Simulation summary

Calculations on Cu2HgSiSeS3 (space group Cm) with PET-MAD-S 1.6 (machine-learned potential) yield an incompressibility of 70 GPa. Calculations on In3AlS6 (space group R3) with PBEsol+D3 yield a mean atomic volume of 20 Å3/atom. With GGA-PBEsol, we obtain for CrF6Pb (space group No. 148) a ΔH_f of -2.4 eV/atom. With r²SCAN+D3(BJ), we obtain for Li2Se3Si (space group No. 9) a ΔH_f of -1.0 eV/atom. Calculations on AlCo4Ti3 (space group No. 229) with GGA-PBEsol yield an incompressibility of 185 GPa. Calculations on Ag5Pt3 (space group No. 166) with GGA-PBEsol yield an electrical resistivity at 300 K of 5 μΩ-cm. Calculations on CaMgSi (space group No. 216) with GGA-PBEsol yield a conduction-band effective mass of 0.34 m_e. With GGA-PBEsol, we obtain for L11 PtAg (space group R-3m) a N(E) within ~0.2 eV of E_F of 0.394 states/eV per atom and a Fermi-surface average of v_F of 8.534 10⁵ m/s. Calculations on F2O2Pb2Sr (space group No. 12) with r²SCAN yield a conduction-band effective mass of 0.82 m_e. With rev-vdW-DF2, we obtain for Fe2Se5Ta2Te (space group No. 6) (remark: not the ground state; doubtful: it includes the strain energy of another functional's geometry) a mixing energy relative to FeTaTe3 and FeTaSe3 in the P21/m structure of 14.48 meV atom⁻¹. Calculations on Cu2IrHg (space group P4/mmm) with GGA-PBEsol yield a minimum optical phonon frequency ω_min at the Γ point (imaginary modes negative) of 95.43 cm⁻¹. With r²SCAN, we obtain for BaPtZnAl2 (space group I4mm) a theoretical density of 6.880 g/cm³, a mean nearest-neighbor separation of 2.731 Å, a unit-cell parameter a of 4.382 Å, a c of 11.36 Å and a mean distance d_avg of the 16 nearest atoms from the Ba site of 3.496 Å. Calculations on AgAlCd2Se4 (space group No. 121) with PET-MAD-S 1.6 (machine-learned potential) yield a Hill-averaged shear modulus G_H of 16.48 GPa, an E_Hill of 44.64 GPa, a C11 of 65.88 GPa, a C12 of 44.33 GPa, a C13 of 44.83 GPa and a C33 of 61.29 GPa. With r²SCAN+D3(BJ)-ATM, we obtain for KPtO6I (space group P312) a ΔH_f of -0.8 eV/atom. Calculations on Ge2Si2VW (space group No. 99) with r²SCAN yield a ΔH_f of -0.2 eV/atom. With r²SCAN, we obtain for O8PtSn3 (space group No. 71) a polycrystalline longitudinal elastic wave velocity v_l of 6.630 km/s, a polycrystalline shear wave velocity of 3.493 km/s and a Debye temperature Θ_D from the average sound velocity of 509.9 K. Calculations on Mo3O12W (space group No. 8) (-2.4% biaxial strain in the (001) plane) with r²SCAN yield a longest Mo–neighbour distance in the first coordination sphere of 1.813 Å. With HSE, we obtain for Ba2N4TiZr (space group No. 99) (-1.2% biaxial strain in the (001) plane) a calculated electronic band gap of 2.0 eV. With r²SCAN, we obtain for C2NbTaW (space group No. 10) a ΔH_f of -0.5 eV/atom. With rev-vdW-DF2, we obtain for CrSi2-type Ge2Ta a ΔH_f of -0.1 eV/atom. Calculations on Au5Ta (space group No. 189) with r²SCAN yield a c-axis resistivity–mean free path product of 18.49 10⁻¹⁶ Ω m². With GFN1-xTB (tight binding), we obtain for Ge3PbSi8 (space group No. 156) a calculated electronic band gap of 0.0 eV. With HSE, we obtain for SrAg4P2 (space group R-3m) a mean atomic volume of 20 Å3/atom. Calculations on Ba2Co2F2OSe2 (space group No. 139) with r²SCAN (remark: without LO-TO splitting) yield a highest optical phonon frequency at Γ of 393 cm⁻¹.